Formula  Symmetry  Case  Method  Compression modulus [GPa]  experiment
MgO  F-43m  -  DFT (r2SCAN)  129  MgO (halite, Fm-3m): bulk modulus = 162 GPa
ordered HgSe0.5Te0.5  P3m1  -  DFT (PBE)  37  -
ordered Ga0.5Al0.5P0.5Sb0.5  Pmm2  at the lattice parameters of GaAlAsSb  PET-OMAD-S (machine-learned potential)  47  -
PbSiGe2  P3m1  -  PET-OMAD-S (machine-learned potential)  54  -